Relaxed structures from a DFT study of the reaction ScBr3* → ScBr2* + Br* on Al/Sc-terminated Al3Sc(111) precovered with 5.2 C2H5 per nm²

They can include metastable forms and reference structures, such as a clean host or a free molecule. Learned potentials proposed many of the starting structures, and made any amorphous part.

A slab (Al48C12H30Sc16), relaxed in rev-vdW-DF2 with the first 32 atoms held:
106
Lattice="11.5808 0 0 -5.7904 10.0292 0 0 0 25" pbc="T T F"
Sc 0 0 6
Al 2.895 0 6
Sc 5.79 0 6
Al 8.686 0 6
Al -1.448 2.507 6
Al 1.448 2.507 6
Al 4.343 2.507 6
Al 7.238 2.507 6
Sc -2.895 5.015 6
Al 0 5.015 6
Sc 2.895 5.015 6
Al 5.79 5.015 6
Al -4.343 7.522 6
Al -1.448 7.522 6
Al 1.448 7.522 6
Al 4.343 7.522 6
Al 1.448 0.836 8.364
Al 4.343 0.836 8.364
Al 7.238 0.836 8.364
Al 10.133 0.836 8.364
Sc 0 3.343 8.364
Al 2.895 3.343 8.364
Sc 5.79 3.343 8.364
Al 8.686 3.343 8.364
Al -1.448 5.85 8.364
Al 1.448 5.85 8.364
Al 4.343 5.85 8.364
Al 7.238 5.85 8.364
Sc -2.895 8.358 8.364
Al 0 8.358 8.364
Sc 2.895 8.358 8.364
Al 5.79 8.358 8.364
Al -0.023 1.662 10.72
Sc 2.866 1.717 10.725
Sc 8.675 1.661 10.675
Al 4.319 4.193 10.719
Al -2.905 6.67 10.68
Al 4.324 9.145 10.749
Al -4.326 9.213 10.709
Al -1.464 9.232 10.738
Al 5.794 1.651 10.783
Al -1.449 4.178 10.824
Al 1.395 4.167 10.802
Al 2.875 6.643 10.754
Sc -0.001 6.686 10.76
Sc 5.765 6.673 10.82
Al 1.435 9.159 10.793
Al 7.19 4.17 10.852
Al -4.203 7.616 12.921
Al -1.556 7.625 12.892
Al 2.965 9.978 12.931
Al 4.452 2.551 12.981
Al 2.876 0.047 13.141
Al -1.397 2.439 13.064
Sc 5.794 9.963 13.089
Al 7.326 2.425 13.187
Sc -2.889 5.036 13.212
Sc 2.854 4.956 13.2
Al 1.388 2.517 13.256
Al -0.059 5.074 13.297
Al 1.451 7.537 13.289
Sc 0.049 9.985 13.295
Al 5.765 5.02 13.393
Al 4.314 7.525 13.384
C 6.864 1.839 15.137
C 2.228 3.181 15.118
H -1.936 4.248 15.086
C -1.281 5.154 15.074
H -1.95 6.046 15.113
C 5.229 8.367 15.13
C 6.862 5.162 15.21
C 0.827 8.491 15.166
H 5.736 9.37 15.178
H 6.178 0.98 15.291
H 7.635 4.371 15.279
H 3.714 4.787 15.309
H 7.408 6.123 15.274
H -1.136 9.566 15.349
H 2.968 2.399 15.366
H 6.213 2.676 15.426
H 2.002 5.351 15.383
H 6.048 7.672 15.38
H 1.572 9.242 15.465
H 1.289 2.895 15.625
H 1.232 7.556 15.595
H 8.86 1.116 15.733
C 2.69 4.522 15.665
C -0.512 8.784 15.849
H -1.167 7.901 15.883
C 8.026 1.717 16.132
H 3.465 9.15 16.163
C 4.223 8.368 16.293
H 8.447 2.709 16.364
C -0.552 5.111 16.42
H 3.689 7.408 16.369
H 0.015 4.177 16.539
C 6.037 5.045 16.504
H 0.152 5.948 16.54
H 5.474 4.101 16.56
H 5.31 5.864 16.593
H 2.766 4.557 16.764
H -0.367 9.149 16.883
H 7.712 1.268 17.091
H -1.268 5.167 17.259
H 4.722 8.548 17.262
H 6.688 5.087 17.395
